Calculations on a neutral selenium vacancy defect (site 4 of 6) in monoclinic Hg$_4$SiSe$_6$ (Cc, #9) (supercell of 44 atoms) with DFT-HSE06 yield a computed widest gap near the Fermi level of 1.213 eV and a computed gap between filled and empty levels of 1.213 eV.
With DFT-HSE06, we obtain for the orthorhombic Ga$_3$Ru$_2$Ca (110) surface (Cmcm, #63) (12.1 Å thin film) a computed band gap of 0.0 eV.
With DFT-PBEsol, we obtain for ZrB2 (P-3m1) a density of states within about 0.4 eV of the Fermi level of 0.097 states/eV per atom.
Calculations on a neutral molybdenum vacancy defect (site 3 of 3) in trigonal Mo$_3$NbS$_2$Se$_6$ (P3m1, #156) (36-atom cell, μ$_i$ = μ$_i$(pure element)) with rev-vdW-DF2 yield a formation energy of 5.5 eV.
Calculations on tetragonal Co$_4$NbTi$_5$ (P4/mmm, #123) with DFT-r2SCAN yield a density of states within about 0.2 eV of the Fermi level of 0.691 states/eV per atom, a spin polarisation near the Fermi level of 37.34 % and a largest spin moment on one atom of 1.402 μB.
With DFT-HSE06, we obtain for a neutral Rh-on-Fe antisite in SrFeRhAs2 (I-4m2) (25-atom cell, from the pure elements) (remark: doubtful: it includes the strain energy of another functional's geometry) a formation energy of -2.6 eV.
With rev-vdW-DF2, we obtain for tungsten on the hafnium site (14-fold site) in trigonal Hf$_6$BGe$_2$ (P31m, #157) (sublattice concentration 1/18) a density of states within about 0.4 eV of the Fermi level of 0.501 states/eV per atom.
With DFT-r2SCAN, we obtain for the (110) surface of Nb2VAu (P4/mmm) (6.8 Å film) a surface energy of 2.0 J/m².
Calculations on tetragonal Ag$_2$BeSiSe$_4$ (I$\bar{4}$, #82) with DFT-PBEsol (remark: doubtful) yield a mean electronic relative permittivity of 8.278 and a long-wavelength refractive index (mean over directions) of 2.877.
Calculations on IrI3 (C2/m) with rev-vdW-DF2 yield a hole mass (harmonic mean over directions) of 1.361 m_e.
Calculations on nickel on the gold site in tetragonal InAuPd$_2$ (P4/mmm, #123) (sublattice concentration 1/8) with DFT-r2SCAN yield a substitution energy of 0.7 eV.
With rev-vdW-DF2, we obtain for rhombohedral GaIr$_3$La$_2$ (R$\bar{3}$m, #166) a density of states within about 0.4 eV of the Fermi level of 0.545 states/eV per atom.